Simulation summary

gas-phase dissociative ionization e⁻ + Ru(vtms)(CO)4 → Ru(vtms)(CO)3⁺ + CO + 2 e⁻, vtms: vinyltrimethylsilane by r²SCAN-D4//ωB97X-D3(BJ) (remark: not checked against measurements) -> reaction threshold energy from thermochemistry at 0 K 8.59 eV
amorphous 1:4:1 indium-gallium-zinc oxide, O atom (bonded to 1 In and 2 Ga; 3.73 Å from the defect) at interstitial H (charge +1; as a hydroxyl; nearest metals Ga at 2.4 Å, Ga at 2.6 Å, In at 2.6 Å, Zn at 2.8 Å and In at 3.3 Å) by r2SCAN (remark: such values missed their lab check; a learned potential made the glass; includes a lasting rearrangement of the glass) -> NQCC C_Q for ¹⁷O 5.83 MHz, asymmetry parameter η of the electric field gradient tensor 0.30
Mn substituting for one Mo atom at a depth of 0.7 Å in Mo(111) by rev-vdW-DF2 (remark: this method missed its lab check on pure metals) -> energy change on replacing one Mo with Mn (free-atom Mn and solid Mo references) -3.80 eV, segregation energy ΔE_seg referenced to a like site 5.2 Å beneath the surface (negative values favour this site) -0.50 eV
amorphous Ga-Zn-O with Ga:Zn = 2:1, Ga atom (bonded to 5 O; 2.37 Å from the defect) at interstitial H (charge -1; as a hydroxyl; nearest metals Ga at 2.4 Å, Zn at 2.5 Å, Zn at 2.7 Å, Ga at 3.2 Å and Ga at 3.2 Å) by r2SCAN (remark: not checked against measurements; a learned potential made the glass; metals trap two of the electrons; without the cell's charged background, about 0.2 eV higher per unit of positive charge; with the core hole its sign may differ) -> Ga 1s binding energy shift in the initial-state approximation, relative to the Ga mean in the pristine film 0.32 eV, change in the atom's initial-state Ga 1s binding energy on introducing the defect 0.00 eV
substitutional Ti on the Si site near the Si(001) surface covered with Si4O5N2, 3.1 Å into the Si from interface 1 by HSE06 (remark: one site in one model; shallow levels aren't counted) -> preferred charge state for a Fermi level at the Si valence-band edge 0.00 e, thermodynamically stable charge state for E_F at the Si CBM -1 e
MnCl2(10-14) surface, reaction Mn(CNCH3)2* + 2 Cl* → Mn vacancy + MnCl2(CNCH3)2(g) at a top Mn atom (originally bonded to 5 Cl), 1.58 nm² cell by ωB97M-V//r²SCAN+rVV10 (remark: not checked against measurements; a state may be metastable) -> energy to desorb the etch product 2.85 eV
amorphous In-Zn-O with In:Zn = 1:1, O vacancy holding one H (charge 0; with one electron trapped on metals) by LAK on r²SCAN geometries (remark: not checked against measurements; a learned potential made the glass; such forms are almost never the stable ones; some sites may ionize in a larger cell; some sites have a separate and much higher structure than the next lower charge's) -> square root of the second central moment of the full In, Ga and H EPR hyperfine pattern (mean over 6 sites) 310.6 mT, standard deviation σ of the entire electron paramagnetic resonance spectrum due to indium, gallium and hydrogen hyperfine splittings, smallest of 6 sites 3.9 mT, SD of the complete ESR hyperfine pattern from In, Ga and H (maximum of 6 sites) 808.7 mT, 1σ spread over 6 sites in the rms width of the full EPR spectrum due to In, Ga and H hyperfine splittings 268.1 mT
breaking of the Nb-O bond in a cluster model of Nb2O5, NbO(OH)2-ONbO(OH)2, by aqueous H2O2 along a pathway that preserves the latter's O-O bond, 3 further explicit waters, etchant at 1 mol/L, a path on which the metal first binds the new group by ωB97M-V/SMD//B3LYP-D4 (remark: this method missed its lab check; includes the metal's uptake of water; the metal may hold too few waters; forms with a further bridge, which can be much lower, were left out) -> ΔG(separated reactants → reactant complex) at 25 °C -22.1 kJ mol⁻¹, Gibbs free energy of the second intermediate (bond intact, new non-water ligand on the metal) relative to the separated reactants at 25 °C -25.1 kJ mol⁻¹, free energy of the third activated complex (H transfer) relative to the sum of the individual reactant free energies at 25 °C -21.2 kJ mol⁻¹
low-density non-crystalline InGaZnO4 (mass density 5.53 g/cm³), O atom (neighbours Ga at 1.82 Å (which has 4 O), Ga at 1.86 Å (4 O), Zn at 2.02 Å (4 O); 2.41 Å from the defect) at an O vacancy (charge +2; the missing O was bonded to 3 Ga and 1 Zn; nearest metals Ga at 2.1 Å, Zn at 2.3 Å, Ga at 2.4 Å, Ga at 2.4 Å and Ga at 3.1 Å) by r²SCAN with half a core hole (remark: such values missed their lab check; a learned potential made the glass) -> O K-edge XAS onset shift vs. the same atom in the defect-free structure 0.02 eV, O K-edge XAS centroid shift vs. the same atom in the defect-free structure -0.22 eV
amorphous In-Ga oxide (In:Ga = 1:2), O atom (bonded to 1 In and 3 Ga; 2.75 Å from the defect) at an O vacancy (charge 0; the missing O was bonded to 3 In and 1 Ga; nearest metals In at 1.7 Å, Ga at 2.1 Å, In at 2.3 Å, In at 2.4 Å and Ga at 3.0 Å) by HSE06 on r²SCAN geometries (remark: such values missed their lab check; a learned potential made the glass) -> NQCC C_Q for ¹⁷O -1.64 MHz
rhombohedral perovskite lanthanum aluminium oxide, Pt replacing La (Pt_La) by HSE06 -> nearest-neighbour Pt–O distance, charge state -1 2.08 Å, Δr(Pt) from the lattice site, q = -1 0.79 Å, nearest-neighbour Pt–O distance, charge state -2 2.20 Å, Δr(Pt) from the lattice site, q = -2 0.54 Å, nearest-neighbour Pt–O distance, charge state -3 2.56 Å, Δr(Pt) from the lattice site, q = -3 0.10 Å
4H-SiC [P63mc], Be on Si's site, 4H polytype, charge 0, spin 1, on the hexagonal site of Si, about Cs symmetry, nucleus: C with 4 Si at 1.88 to 1.90 Å, 3.01 Å from the atom with the most spin, mean of 2 alike by r²SCAN on HSE06 geometries (remark: in a test radical the isotropic part was over 25% off the all-electron value) -> isotropic ¹³C hyperfine coupling constant 6.14 MHz, dipolar ¹³C hyperfine coupling constant T (A∥ = a_iso + 2T) 2.61 MHz
TiN/o-HfO2/TiN stack in short circuit ((001)-oriented Pca2_1 film, Ti-terminated (111) electrodes), 8 cation planes thick, rock-salt TiN strained to fit the film, abrupt single-domain model, polarization counted from cubic fluorite, with 1/2 O added for each outermost cation at its top interface, polarized away from the top interface, planes counted from the interface that the polarization points away from by r²SCAN+rVV10 (remark: not checked against measurements) -> Fermi-level density of states of cation layer 1 0.074 per eV per cation, Fermi-level density of states of cation layer 2 0.0048 per eV per cation, Fermi-level density of states of cation layer 3 0.00041 per eV per cation, Fermi-level density of states of cation layer 4 5.3e-05 per eV per cation, Fermi-level density of states of cation layer 5 0.00011 per eV per cation, Fermi-level density of states of cation layer 6 0.0014 per eV per cation
rutile titanium(IV) oxide [P42/mnm], Au replacing Ti (Au_Ti), net spin 0 μB at charge +1 and 1 μB at charge 0 by r2SCAN (remark: one charge is never the lowest (negative U); depends on the cell's size; a lower state was found; such energies were too low in their lab check) -> vertical photoluminescence energy for electron capture at charge +1 0.23 eV, E_abs for electron photoemission to the conduction band from q = 0 (vertical) 1.92 eV
monoclinic zirconium(IV) oxide, Ta–vacancy complex (Ta_Zr–V_O), in its lowest form at each charge by r2SCAN (remark: not checked against measurements) -> relaxation volume in charge state 0 -5.0 Å³
amorphous 4:1:1 indium-gallium-zinc oxide, In atom (with a share of the trapped electrons; neighbours O at 2.09, 2.11 and 2.15 Å; nearest metal In at 2.85 Å; 3.78 Å from the defect) at interstitial H (charge -1; as a hydroxyl; nearest metals Ga at 2.4 Å, In at 2.7 Å, In at 2.7 Å, In at 2.9 Å and In at 3.1 Å) by r2SCAN (remark: such values missed their lab check, which had only other elements; a learned potential made the glass; metals trap two of the electrons, and in HSE06 such forms are almost never as stable as charge +1; includes a lasting rearrangement of the glass; the sign means little, as η is near 1) -> quadrupole coupling constant C_Q of ¹¹⁵In -197 MHz, asymmetry parameter η of the electric field gradient tensor 0.91